LiNbI6 (space group C2/m); r²SCAN+rVV10 shifted to the HSE06 gap; long-wavelength refractive index: 3.00; ion-clamped dielectric constant: 9.00; real part of the complex refractive index at 589 nm: 2.92; long-wavelength Δn: 0.246; Δn(589 nm): 0.910; direct absorption edge (α = 1 μm⁻¹): 1.10 eV
Cd4OS3 (space group Pmn21); DFT-r2SCAN; VB1–VB2 splitting: 0.00 eV
Ba6TeS5 (space group C2/m); r²SCAN+rVV10; average partial charge on barium by Bader partitioning: 1.45 e; average partial charge on tellurium by Bader partitioning: -1.37 e; average partial charge on sulfur by Bader partitioning: -1.47 e
Hf2IrAu (space group P4/mmm); DFT-r2SCAN; 400–700 nm absorption cross section per volume of a sphere in water in the small-particle limit: 26 μm²/μm³; 700–1350 nm absorption cross section per volume of a sphere in water in the small-particle limit: 3.7 μm²/μm³